crystal	space group	system	method	substitution energy [eV]
BaAg2SiSe2Te2	C2	Bi substituting for Se, 1 in 8	MACE-MPA-0+D3(BJ) (machine-learned potential)	1.8